With optB88-vdW//rev-vdW-DF2, we obtain for the reaction BH2* → BH* + H* on Ru(10-11) (remark: the same calculation in rev-vdW-DF2 missed its lab check) an activation energy (Ea) relative to the adsorbed reactant state of 0.05 eV.